According to a learned potential, harmonic, on a structure that the potential relaxed and DFT didn't, rhombohedral H3V2Zr (space group #166) (element: H) has a lowest Γ-point optical phonon frequency from a machine-learned potential (negative if imaginary) of 153 1/cm, a ML-potential frequency of the top Gamma-point phonon excluding the LO shift of 1614 1/cm, a lowest phonon frequency at cell-doubling wavevectors from a machine-learning potential (negative if imaginary) of 109 1/cm, a frequency of the most unstable phonon mode with a machine-learned interatomic potential (negative, or 0 if all modes are stable) of 0 1/cm, a maximum phonon frequency (machine-learning potential) of 1614 1/cm and an average vibrational frequency calculated with a machine-learned force field of 786 1/cm.
According to r2SCAN+rVV10, orthorhombic Br2Li4S3Ti (space group #44) has a magnetization M of 0.00 μB per atom.
According to DFT-r2SCAN, BaZnAsH (space group P3m1) has a formation energy of -0.87 eV per atom.
At the DFT-HSE06 level, monoclinic HfO6TaY (space group #15) shows a cell volume per atom of 11.9 Å3/atom.
According to r2SCAN+rVV10, tetragonal IPoPt (space group #131) has a hyperbolic bandwidth of 1.48 eV, a C* value in CIELAB colour space of 11, a CIE 1976 lightness (L*) of 75, a redness (a*) of 4, a b* value of 10 and a minimum plasma frequency over polarization directions of 1.47 eV.
According to PBEsol, quasi-harmonic to first order, hexagonal Bi5Ce3Ti (space group #193) has an average linear thermal expansion coefficient at 300 K (PBEsol) of 14.5 ppm/°C, a linear thermal expansivity α averaged from 300 K to 1000 K using the PBEsol functional of 15.4 ppm/°C, a PBEsol Grüneisen parameter γ at 300 K of 1.73 and a PBEsol temperature derivative of pressure at constant volume at 300 K of 2.72 MPa/K.
According to DFT-r2SCAN, orthorhombic LaNaO6Zr2 (space group #26) has a computed band gap E_g of 4.67 eV.
According to r2SCAN+U, monoclinic Al2CoLiO5 (space group #10) (remark: without LO-TO splitting) has a highest-frequency Γ mode without LO–TO splitting of 955 1/cm.
At the r2SCAN+rVV10 level, tetragonal BaNa2O (space group #129) shows a computed band gap E_g of 0.00 eV.
At the DFT-r2SCAN level, AlB2-type hafnium diboride (space group #191) shows a formation energy of -1.09 eV per atom. Measurements on HfB2 (P6/mmm) find a formation enthalpy of -336.6 kJ/mol (hexagonal, 298 K).
At the a calculation of effective masses (r2SCAN on HSE06's structure, without spin-orbit coupling) level, double perovskite Ba2O6ScTa (space group #225) shows a hole effective mass in the lightest direction of 2.09 m0, a largest principal effective mass of holes of 2.09 m0, a splitting between the top two valence bands at the VBM of 0.00 eV, a minimum interband spacing to the next-higher band over near-edge electron states of 0.00 eV and a closest approach in energy of the top valence band to the next lower band around the VBM of 0.00 eV.
According to vdW-DF-cx, monoclinic ClH2O2Tl3 (space group #12) has a ρ of 7.76 g/cm3 and an energy relative to competing phases of 32 meV per atom.
According to DFT-r2SCAN, tetragonal Mg7PSr (space group #107) has a hyperbolic bandwidth of 0.11 eV, a C* value in CIELAB colour space of 4, a CIE 1976 lightness (L*) of 88, a redness (a*) of -2, a b* value of 3 and a minimum plasma frequency over polarization directions of 2.02 eV.
According to r2SCAN with independent particles and HSE06's gap, where absorption reaches 1 per μm, cubic Ag3KS2 (space group #227) (remark: 0.44 eV above the gap) has a threshold energy hν for an absorption coefficient of 1 per micron of 2.77 eV.
According to DFT-HSE06, MgS (space group P3m1) has a computed lowest direct bandgap of 4.16 eV.
At the DFT-r2SCAN level, orthorhombic B2BaC4 (space group #40) shows a cell volume per atom of 13.3 Å3/atom.
According to r2SCAN+rVV10, trigonal F6LaNaPb (space group #143) has a formation energy of -3.57 eV per atom.
According to r2SCAN+rVV10, trigonal BClO3Sn2 (space group #150) has a ρ of 4.45 g/cm3, an energy relative to competing phases of 24 meV per atom and an atomization energy per atom of 5.10 eV per atom.
According to r2SCAN, of the electrons alone, at long wavelengths, CdGa2Te2Cl4 (space group P2/m) has a refractive index (RI) of 2.192 and a birefringence δ of 0.405.
According to DFT-r2SCAN, tetragonal CsLi2PS4 (space group #121) has a cell volume per atom of 24.3 Å3/atom.
According to DFT-r2SCAN, orthorhombic Pb2Sr (space group #74) has a ρ of 8.08 g/cm3, an energy relative to competing phases of 58 meV per atom, an atomization energy per atom of 2.96 eV per atom and a DOS(E_F) of 0.39 per eV per atom.
According to the learned potential PET-MAD, at its own relaxed structure and not DFT's, monoclinic CsGeLaTe4 (space group #4) has a mean atomic volume of the MLFF-optimized structure of 40.13 Å3/atom.
According to r2SCAN+rVV10, tetragonal Ba2Cd (space group #139) has a magnetization M of 0.00 μB per atom.
At the DFT-r2SCAN level, tetragonal As4SrY4 (space group #139) shows a ρ of 4.89 g/cm3, an atomization energy per atom of 4.89 eV per atom and a DOS(E_F) of 0.253 per eV per atom.
According to DFT-r2SCAN, orthorhombic CaCs2O4Sn (space group #62) has a magnetization M of 0.00 μB per atom.
At the r2SCAN+D4 level, trigonal gallium monoselenide (GaSe) (space group #164) shows a closest approach in energy of the top valence band to the next lower band around the VBM of 1.33 eV, a hole effective mass in the lightest direction of 0.15 m0, a largest principal effective mass of holes of 1.58 m0, a splitting between the top two valence bands at the VBM of 1.42 eV, an absolute CBM offset between spin channels of 0.00 eV and a splitting between the spin-up and spin-down valence band maxima of 0.00 eV. Experiment gives GaSe (phase not stated) a hole mass of 0.5 m_e (density-of-states, approximate value, p-type, Hall constant).
At the r2SCAN+rVV10 with independent particles and HSE06's gap, at long wavelengths level, monoclinic F2OSn2 (space group #12) shows a static birefringence Δn (IPA) of 0.187 and a static refractive index in the independent-particle approximation of 2.12.
According to DFT-r2SCAN, orthorhombic NiSSi (space group #29) has a total (electronic + ionic) dielectric constant of 25.6.
According to DFT-PBEsol, tetragonal Al2CuRh (space group #123) has an intrinsic resistivity at 300 K of 10.4 micro-ohm cm.
According to rev-vdW-DF2, monoclinic AuCl3Cs (space group #10) has a ρ of 4.83 g/cm3, an energy relative to competing phases of 55 meV per atom and a DOS(E_F) of 0.10 per eV per atom.
At the DD-r2SCANH with spin-orbit coupling level, orthorhombic tantalum oxide tribromide (TaOBr3) (space group #71) shows a computed band gap E_g of 3.87 eV.
According to DFT-r2SCAN, K2TiTeO6 (space group Fm-3m) has a ρ of 4.87 g/cm3, an energy relative to competing phases of 23 meV per atom and an atomization energy per atom of 4.66 eV per atom.